We ran r2SCAN on NbSi2/CdSe(0001) and found that its γ_int is 1.53 J/m². When Ag on BeTe(110) is calculated with r2SCAN, the γ_int is 0.777 J/m². We ran r2SCAN on Ir on AlP(001) and found that its γ_int is 0.680 J/m². We ran r2SCAN on Sb on InAs(001) and found that its γ_int is 0.651 J/m². When IrSi on Si(001) is calculated with r2SCAN, the γ_int is 1.26 J/m². When TaGe2/Si(111) is calculated with r2SCAN, the γ_int is 1.23 J/m². We ran r2SCAN on Ti5Ge3/Si(001) and found that its γ_int is 0.594 J/m². We ran r2SCAN on ErAs on CdS(10-10) and found that its γ_int is -1.07 J/m². When Na/Ge(001) is calculated with r2SCAN, the γ_int is -0.0963 J/m². We ran r2SCAN on Au/CdSe(10-10) and found that its γ_int is 0.525 J/m². We ran r2SCAN on Na/AlP(001) and found that its γ_int is 0.123 J/m². We ran r2SCAN on Hf5Si3 on Si(001) and found that its γ_int is 0.959 J/m².